Crystal	Space group	Theory	Remark	SrO₃–CaO₃ mixing energy (Aea2 endmembers as reference) [meV per atom]
ordered Sr₀.₇₅Ca₀.₂₅O₃	C2, monoclinic	LDA	doubtful: it includes the strain energy of another functional's geometry	1.417